Calculated properties

CaO2 (calcium peroxide) (space group I4/mmm, No. 139), electrons by HSE06 with spin–orbit coupling -> 600 K Seebeck coefficient when doped to 1e+18 carriers per cubic centimeter -622 μV/K, 600 K Seebeck coefficient when doped to 1e+19 carriers per cubic centimeter -426 μV/K, 600 K Seebeck coefficient when doped to 1e+20 carriers per cubic centimeter -250 μV/K, 600 K Seebeck coefficient when doped to 1e+21 carriers per cubic centimeter -142 μV/K
InS (indium monosulfide) (space group P-6m2, No. 187), holes by r²SCAN with spin–orbit coupling -> 600 K Seebeck coefficient when doped to 1e+21 carriers per cubic centimeter 49 μV/K
NiSe7Ta2 (space group C2/m, No. 12), holes by r²SCAN with spin–orbit coupling (remark: The undoped crystal's own electrons and holes change the coefficient by 10 μV/K or more up to 10²⁰ per cm³ at 300 K, up to 10²¹ at 600 K and up to 10²¹ at 900 K, and the second set's often at heavier doping and lower temperature too. Those values, of which some even have their sign reversed, hang on the overlap, and on giving electrons and holes the same relaxation time. r2SCAN can close a real gap. HSE06 gives these bands no gap) -> 600 K Seebeck coefficient when doped to 1e+18 carriers per cubic centimeter 2 μV/K, 600 K Seebeck coefficient when doped to 1e+19 carriers per cubic centimeter 3 μV/K, 600 K Seebeck coefficient when doped to 1e+20 carriers per cubic centimeter 7 μV/K
CuLuS3Sr (space group Cmcm, No. 63), holes by HSE06 with spin–orbit coupling -> 600 K Seebeck coefficient when doped to 1e+18 carriers per cubic centimeter 648 μV/K, 600 K Seebeck coefficient when doped to 1e+19 carriers per cubic centimeter 450 μV/K, 600 K Seebeck coefficient when doped to 1e+20 carriers per cubic centimeter 260 μV/K, 600 K Seebeck coefficient when doped to 1e+21 carriers per cubic centimeter 108 μV/K
3R-tantalum carbosulfide, holes by r²SCAN with spin–orbit coupling (remark: The undoped crystal's own electrons and holes change the coefficient by 10 μV/K or more up to 10²¹ per cm³ at 300 K, up to 10²¹ at 600 K and up to 10²¹ at 900 K, and the second set's often at heavier doping and lower temperature too. Those values, of which some even have their sign reversed, hang on the overlap, and on giving electrons and holes the same relaxation time. r2SCAN can close a real gap) -> 600 K Seebeck coefficient when doped to 1e+19 carriers per cubic centimeter -17 μV/K
BaOSrTe (space group P4/nmm, No. 129), holes by HSE06 with spin–orbit coupling -> 600 K Seebeck coefficient when doped to 1e+18 carriers per cubic centimeter 655 μV/K, 600 K Seebeck coefficient when doped to 1e+19 carriers per cubic centimeter 458 μV/K, 600 K Seebeck coefficient when doped to 1e+20 carriers per cubic centimeter 265 μV/K, 600 K Seebeck coefficient when doped to 1e+21 carriers per cubic centimeter 108 μV/K
BaGa2O4 (barium gallate) (space group P6_322, No. 182), holes by HSE06 with spin–orbit coupling (remark: The holes are so heavy that they may hop rather than move in bands, which the calculation assumes) -> 600 K Seebeck coefficient when doped to 1e+18 carriers per cubic centimeter 887 μV/K, 600 K Seebeck coefficient when doped to 1e+19 carriers per cubic centimeter 689 μV/K, 600 K Seebeck coefficient when doped to 1e+20 carriers per cubic centimeter 490 μV/K, 600 K Seebeck coefficient when doped to 1e+21 carriers per cubic centimeter 293 μV/K
Ta2NiS5 (space group Cmcm), holes by r²SCAN with spin–orbit coupling (remark: The undoped crystal's own electrons and holes change the coefficient by 10 μV/K or more up to 10²⁰ per cm³ at 300 K, up to 10²⁰ at 600 K and up to 10²¹ at 900 K, and the second set's often at heavier doping and lower temperature too. Those values, of which some even have their sign reversed, hang on the gap, and on giving electrons and holes the same relaxation time. r2SCAN usually makes a gap too narrow. HSE06 gives these bands a gap of 0.46 eV) -> 600 K Seebeck coefficient when doped to 1e+21 carriers per cubic centimeter 28 μV/K
Mo3S4Te2 (space group P3m1, No. 156), electrons by r²SCAN with spin–orbit coupling (remark: The undoped crystal's own electrons and holes change the coefficient by 10 μV/K or more up to 10²⁰ per cm³ at 300 K, up to 10²⁰ at 600 K and up to 10²¹ at 900 K, and the second set's often at heavier doping and lower temperature too. Those values, of which some even have their sign reversed, hang on the overlap, and on giving electrons and holes the same relaxation time. r2SCAN can close a real gap. HSE06 gives these bands no gap) -> 600 K Seebeck coefficient when doped to 1e+19 carriers per cubic centimeter -2 μV/K
K2Zn(H2P2O7)2·2H2O (space group P-1, No. 2), holes by HSE06 with spin–orbit coupling (remark: The holes are so heavy that they may hop rather than move in bands, which the calculation assumes) -> 600 K Seebeck coefficient when doped to 1e+18 carriers per cubic centimeter 805 μV/K, 600 K Seebeck coefficient when doped to 1e+19 carriers per cubic centimeter 606 μV/K, 600 K Seebeck coefficient when doped to 1e+20 carriers per cubic centimeter 408 μV/K, 600 K Seebeck coefficient when doped to 1e+21 carriers per cubic centimeter 210 μV/K
Ba(BrO3)2·H2O (space group C2/c), holes by HSE06 with spin–orbit coupling (remark: The holes are so heavy that they may hop rather than move in bands, which the calculation assumes) -> 600 K Seebeck coefficient when doped to 1e+18 carriers per cubic centimeter 807 μV/K, 600 K Seebeck coefficient when doped to 1e+19 carriers per cubic centimeter 608 μV/K, 600 K Seebeck coefficient when doped to 1e+20 carriers per cubic centimeter 410 μV/K, 600 K Seebeck coefficient when doped to 1e+21 carriers per cubic centimeter 210 μV/K
Sm3TlC (space group Pm-3m), holes by HSE06 hybrid DFT -> 600 K Seebeck coefficient when doped to 1e+18 carriers per cubic centimeter 17 μV/K, 600 K Seebeck coefficient when doped to 1e+19 carriers per cubic centimeter 21 μV/K, 600 K Seebeck coefficient when doped to 1e+20 carriers per cubic centimeter 63 μV/K, 600 K Seebeck coefficient when doped to 1e+21 carriers per cubic centimeter 113 μV/K
laurionite-type barium hydroxychloride, electrons by HSE06 with spin–orbit coupling -> 600 K Seebeck coefficient when doped to 1e+18 carriers per cubic centimeter -516 μV/K, 600 K Seebeck coefficient when doped to 1e+19 carriers per cubic centimeter -321 μV/K, 600 K Seebeck coefficient when doped to 1e+20 carriers per cubic centimeter -148 μV/K, 600 K Seebeck coefficient when doped to 1e+21 carriers per cubic centimeter -70 μV/K
B2ErIr3 (space group P6/mmm, No. 191), holes by HSE06 hybrid DFT -> 600 K Seebeck coefficient when doped to 1e+18 carriers per cubic centimeter -9 μV/K, 600 K Seebeck coefficient when doped to 1e+19 carriers per cubic centimeter -9 μV/K, 600 K Seebeck coefficient when doped to 1e+20 carriers per cubic centimeter -9 μV/K, 600 K Seebeck coefficient when doped to 1e+21 carriers per cubic centimeter -9 μV/K
RbBrO3 (rubidium bromate) (space group R3m, No. 160), holes by HSE06 with spin–orbit coupling -> 600 K Seebeck coefficient when doped to 1e+18 carriers per cubic centimeter 686 μV/K, 600 K Seebeck coefficient when doped to 1e+19 carriers per cubic centimeter 488 μV/K, 600 K Seebeck coefficient when doped to 1e+20 carriers per cubic centimeter 294 μV/K, 600 K Seebeck coefficient when doped to 1e+21 carriers per cubic centimeter 127 μV/K
CaSr2Te3 (space group P-3m1, No. 164), holes by r²SCAN with spin–orbit coupling -> 600 K Seebeck coefficient when doped to 1e+21 carriers per cubic centimeter 48 μV/K
8H-zinc sulfide, holes by r²SCAN with spin–orbit coupling -> 600 K Seebeck coefficient when doped to 1e+21 carriers per cubic centimeter 116 μV/K
CdO (cadmium oxide) (space group R3m, No. 160), holes by HSE06 with spin–orbit coupling -> 600 K Seebeck coefficient when doped to 1e+18 carriers per cubic centimeter 728 μV/K, 600 K Seebeck coefficient when doped to 1e+19 carriers per cubic centimeter 530 μV/K, 600 K Seebeck coefficient when doped to 1e+20 carriers per cubic centimeter 334 μV/K, 600 K Seebeck coefficient when doped to 1e+21 carriers per cubic centimeter 158 μV/K
HfIn2S3 (space group P2_1/m, No. 11), holes by r²SCAN with spin–orbit coupling (remark: The undoped crystal's own electrons and holes change the coefficient by 10 μV/K or more up to 10¹⁹ per cm³ at 300 K, up to 10²⁰ at 600 K and up to 10²⁰ at 900 K, and the second set's often at heavier doping and lower temperature too. Those values, of which some even have their sign reversed, hang on the gap, and on giving electrons and holes the same relaxation time. r2SCAN usually makes a gap too narrow. HSE06 gives these bands a gap of 0.11 eV) -> 600 K Seebeck coefficient when doped to 1e+19 carriers per cubic centimeter 4 μV/K
CuGeIrS4 (space group Imma), holes by HSE06 with spin–orbit coupling -> 600 K Seebeck coefficient when doped to 1e+18 carriers per cubic centimeter 685 μV/K, 600 K Seebeck coefficient when doped to 1e+19 carriers per cubic centimeter 487 μV/K, 600 K Seebeck coefficient when doped to 1e+20 carriers per cubic centimeter 294 μV/K, 600 K Seebeck coefficient when doped to 1e+21 carriers per cubic centimeter 129 μV/K
MgZn4S5 (space group P3m1), electrons by HSE06 with spin–orbit coupling -> 600 K Seebeck coefficient when doped to 1e+18 carriers per cubic centimeter -380 μV/K, 600 K Seebeck coefficient when doped to 1e+19 carriers per cubic centimeter -191 μV/K, 600 K Seebeck coefficient when doped to 1e+20 carriers per cubic centimeter -66 μV/K
BaIn4Ir (space group Pmma, No. 51), electrons by HSE06 with spin–orbit coupling -> 600 K Seebeck coefficient when doped to 1e+18 carriers per cubic centimeter 9 μV/K, 600 K Seebeck coefficient when doped to 1e+19 carriers per cubic centimeter 9 μV/K, 600 K Seebeck coefficient when doped to 1e+20 carriers per cubic centimeter 9 μV/K
AgBaBiTe3 (space group P2_1/m, No. 11), electrons by HSE06 with spin–orbit coupling -> 600 K Seebeck coefficient when doped to 1e+21 carriers per cubic centimeter -19 μV/K
SSb2Se2 (space group R-3m, No. 166), electrons by r²SCAN with spin–orbit coupling (remark: The undoped crystal's own electrons and holes change the coefficient by 10 μV/K or more up to 10¹⁸ per cm³ at 300 K, up to 10¹⁹ at 600 K and up to 10¹⁹ at 900 K, and the second set's often at heavier doping and lower temperature too. Those values, of which some even have their sign reversed, hang on the gap, and on giving electrons and holes the same relaxation time. r2SCAN usually makes a gap too narrow. HSE06 gives these bands a gap of 0.18 eV) -> 600 K Seebeck coefficient when doped to 1e+18 carriers per cubic centimeter -39 μV/K
hibonite (calcium hexaaluminate), electrons by HSE06 with spin–orbit coupling -> 600 K Seebeck coefficient when doped to 1e+18 carriers per cubic centimeter -473 μV/K, 600 K Seebeck coefficient when doped to 1e+19 carriers per cubic centimeter -279 μV/K, 600 K Seebeck coefficient when doped to 1e+20 carriers per cubic centimeter -109 μV/K
MgO4SnZn (space group Imma, No. 74), holes by HSE06 with spin–orbit coupling -> 600 K Seebeck coefficient when doped to 1e+18 carriers per cubic centimeter 828 μV/K, 600 K Seebeck coefficient when doped to 1e+19 carriers per cubic centimeter 629 μV/K, 600 K Seebeck coefficient when doped to 1e+20 carriers per cubic centimeter 432 μV/K, 600 K Seebeck coefficient when doped to 1e+21 carriers per cubic centimeter 241 μV/K
γ-indium(III) selenide, electrons by HSE06 with spin–orbit coupling -> 600 K Seebeck coefficient when doped to 1e+18 carriers per cubic centimeter -346 μV/K, 600 K Seebeck coefficient when doped to 1e+19 carriers per cubic centimeter -165 μV/K, 600 K Seebeck coefficient when doped to 1e+20 carriers per cubic centimeter -53 μV/K
B4WY (space group Pbam, No. 55), holes by r²SCAN with spin–orbit coupling (remark: The undoped crystal's own electrons and holes change the coefficient by 10 μV/K or more up to 10¹⁸ per cm³ at 300 K, up to 10¹⁹ at 600 K and up to 10²⁰ at 900 K, and the second set's often at heavier doping and lower temperature too. Those values, of which some even have their sign reversed, hang on the gap, and on giving electrons and holes the same relaxation time. r2SCAN usually makes a gap too narrow. HSE06 gives these bands a gap of 0.44 eV) -> 600 K Seebeck coefficient when doped to 1e+18 carriers per cubic centimeter -1 μV/K
Ca3Rh8B6 (space group Fmmm), electrons by r²SCAN with spin–orbit coupling (remark: The undoped crystal's own electrons and holes change the coefficient by 10 μV/K or more up to 10²¹ per cm³ at 300 K, up to 10²¹ at 600 K and up to 10²¹ at 900 K, and the second set's often at heavier doping and lower temperature too. Those values, of which some even have their sign reversed, hang on the overlap, and on giving electrons and holes the same relaxation time. r2SCAN can close a real gap) -> 600 K Seebeck coefficient when doped to 1e+20 carriers per cubic centimeter 0 μV/K
NbNiTe5 (space group Cmcm, No. 63), electrons by r²SCAN with spin–orbit coupling (remark: The undoped crystal's own electrons and holes change the coefficient by 10 μV/K or more up to 10²⁰ per cm³ at 300 K, up to 10²⁰ at 600 K and up to 10²¹ at 900 K, and the second set's often at heavier doping and lower temperature too. Those values hang on the overlap, and on giving electrons and holes the same relaxation time. r2SCAN can close a real gap. HSE06 gives these bands no gap) -> 600 K Seebeck coefficient when doped to 1e+18 carriers per cubic centimeter -1 μV/K, 600 K Seebeck coefficient when doped to 1e+19 carriers per cubic centimeter -1 μV/K, 600 K Seebeck coefficient when doped to 1e+20 carriers per cubic centimeter -1 μV/K, 600 K Seebeck coefficient when doped to 1e+21 carriers per cubic centimeter -3 μV/K
27R-SiC (space group R3m), electrons by HSE06 with spin–orbit coupling -> 600 K Seebeck coefficient when doped to 1e+18 carriers per cubic centimeter -562 μV/K, 600 K Seebeck coefficient when doped to 1e+19 carriers per cubic centimeter -364 μV/K, 600 K Seebeck coefficient when doped to 1e+20 carriers per cubic centimeter -172 μV/K, 600 K Seebeck coefficient when doped to 1e+21 carriers per cubic centimeter -59 μV/K
AsGePZn (space group R3m, No. 160), electrons by HSE06 with spin–orbit coupling -> 600 K Seebeck coefficient when doped to 1e+18 carriers per cubic centimeter -46 μV/K, 600 K Seebeck coefficient when doped to 1e+19 carriers per cubic centimeter -99 μV/K, 600 K Seebeck coefficient when doped to 1e+20 carriers per cubic centimeter -119 μV/K